BaAl2S4 (I422) by MACE-MPA-0 (machine-learned potential) -> elastic constant C44 18.25 GPa, ν_VRH 0.264, isotropic aggregate VP 4.509 km s⁻¹, polycrystalline transverse sound velocity 2.554 km s⁻¹, Debye temperature from elastic constants 285.3 K
SrInAlTe4 (P4/nbm) by PET-MAD-S 1.6+D3(BJ) (machine-learned potential) -> elastic constant C44 15.77 GPa, highest zone-center phonon frequency of the computed cell 324.9 cm^-1, ν_VRH 0.252, isotropic aggregate VP 3.075 km s⁻¹, polycrystalline transverse sound velocity 1.770 km s⁻¹, Debye temperature from elastic constants 179.8 K
HgZn2S2Se (R3m) by GGA-PBEsol -> elastic constant C44 20.17 GPa, ν_VRH 0.338, isotropic aggregate VP 4.023 km s⁻¹, polycrystalline transverse sound velocity 1.992 km s⁻¹, Debye temperature from elastic constants 237.3 K
Cu3HgCo4S8 (R-3m) by PET-OMat-S (machine-learned potential) -> elastic constant C44 12.59 GPa, highest zone-center phonon frequency of the computed cell 420.5 cm^-1, formation energy referenced to the R-3m phases of HgCoS2 and CuCoS2 8.680 meV atom⁻¹, ν_VRH 0.352, isotropic aggregate VP 4.923 km s⁻¹, polycrystalline transverse sound velocity 2.351 km s⁻¹
CaZnSbH (R3m) by MACE-MPA-0 (machine-learned potential) -> elastic constant C44 29.47 GPa, ν_VRH 0.218
CsZnInCl6 (P312) by PET-OMat-S (machine-learned potential) -> elastic constant C44 5.46 GPa, ν_VRH 0.324, isotropic aggregate VP 2.902 km s⁻¹, polycrystalline transverse sound velocity 1.482 km s⁻¹, Debye temperature from elastic constants 154.0 K
RhAuSn2 (P-3m1) by PET-OMAD-S (machine-learned potential) -> elastic constant C44 49.70 GPa, ν_VRH 0.356, isotropic aggregate VP 3.800 km s⁻¹, polycrystalline transverse sound velocity 1.798 km s⁻¹, Debye temperature from elastic constants 220.8 K
NiCu4 (I4/mmm) by PET-OMat-S (machine-learned potential) -> elastic constant C44 90.95 GPa, ν_VRH 0.336, isotropic aggregate VP 5.068 km s⁻¹, polycrystalline transverse sound velocity 2.521 km s⁻¹, Debye temperature from elastic constants 372.8 K